Calculated properties

1. film of Sr2ZnN2(110) [I4/mmm] on ZnO(10-10) [P63mc], fit 2: r²SCAN+rVV10 with HSE06 band edges VBO (Sr2ZnN2 relative to ZnO) 1.06 eV, CBO (Sr2ZnN2 relative to ZnO) 0.164 eV
2. a-Zr0.6Si0.4O2 on GaN: r2SCAN (remark: a learned potential made the glass) volumetric mass density of the gate dielectric 3.83 g/cc, insulator ε∞ 3.32
3. P-4m2 InGaSb2(100) [zincblende (110)] on Pbcn AlTaO4(010): r²SCAN+rVV10 work of separation 0.432 J/m2, smallest cross-interface atomic separation 2.39 Å, dipole potential step across the interface -0.128 eV
4. AgBr(110) [Fm-3m]/SnO2(110) [P42/mnm], fit 3: r²SCAN+rVV10 work of separation 0.851 J/m2, smallest cross-interface atomic separation 2.15 Å, dipole potential step across the interface -0.0273 eV